Calculations on SnGeSeTe(11-20) surface (R3m, rhombohedral) (thickness t = 4.2 Å) with HSE06@PBE yield a computed lowest direct band-gap energy E_dir of 1.353 eV. Calculations on TiHfTe₄ (C2/m, monoclinic) with optB88-vdW yield a N(E) within ~0.4 eV of E_F of 0.389 states/eV per atom. Calculations on In₂CuLiF₈ (C2/m, monoclinic) with hybrid DFT (HSE06) (remark: doubtful: it includes the strain energy of another functional's geometry) yield a ΔE_mix vs. C2/m CuInF₄ and C2/m LiInF₄ of 10.79 meV/atom. Calculations on rutile-type CrO₂ with DFT-PBEsol yield a cell length a of 4.400 angstrom, a lattice parameter c of 2.895 angstrom, a density ρ of 4.978 g/cc, a nearest-neighbor distance averaged over all atoms of 1.887 angstrom and a separation of the closest pair of atoms of 1.887 angstrom. Experimentally, it has a = 4.42 Å (rutile) and a density of 4.9 g/cm³. With DFT-PBEsol, we obtain for Sn2Pb2Se3S (I4/mmm) a heat of formation of -0.5 eV atom⁻¹. Calculations on Zn₄TeSe₂S (P-42m, tetragonal) with DFT-PBEsol yield an effective mass of electrons of 0.11 m_0. With DFT (r2SCAN), we obtain for the (001) surface of CoNiAl2 (P21) (4.6 Å film) an electron work function of 4.4 eV. With DFT (LDA), we obtain for Ge₃SnSi₂N₈ (Pm, monoclinic) a heat of formation of -0.7 eV atom⁻¹. With DFT-PBE, we obtain for a (010) film of TiAl2 (about 12 Å thick, with Ir for the outermost Al) an electron work function of 4.1 eV. With DFT-PBEsol, we obtain for NiPdGe(1 0 0) surface (Pmn2₁, orthorhombic) (thickness t = 3.9 Å) a N(E) within ~0.2 eV of E_F of 0.877 states/eV per atom. Calculations on a two-dimensional structure of BiSbTe₃ (R3m, rhombohedral) (1-layer slab) with revPBE+D3 yield an E_vac − E_CBM of 4.2 eV. Calculations on SnGe₃O₈ (C2, monoclinic) with HSE06@PBE yield a computed E_g of 4.7 eV. Calculations on neutral V_Si in CdLi₂SiGe₂ (R3m, rhombohedral) (supercell of 24 atoms) with DFT-PBE yield a N(E) within ~0.4 eV of E_F of 0.235 states/eV per atom. With PBE+D3(BJ), we obtain for S_Se (next to 3 Sb) in BiSbSe₂Br₂ (P2₁/m, monoclinic) (1/8 substitution) a substitutional energy of -0.2 eV. With DFT-PBE, we obtain for the (110) surface of MnFeNi2 (P4mm) (5.2 Å film) a N(E) within ~0.2 eV of E_F of 1.118 states/eV per atom and an electron spin polarization in an energy window around E_F of -55.17 %. With DFT-PBEsol, we obtain for InScN₂ (Pmmn, orthorhombic) a direction-averaged hole mass m_h (harmonic mean) of 0.567 m_0, an arithmetic mean of the Voigt and Reuss shear moduli of 114.1 GPa, a modulus of elasticity (Hill average) of 286.3 GPa, a Poisson's ratio (Voigt–Reuss–Hill average) of 0.254, a longitudinal sound velocity v_l (polycrystalline) of 7.267 km s⁻¹ and a polycrystalline transverse sound velocity of 4.172 km s⁻¹.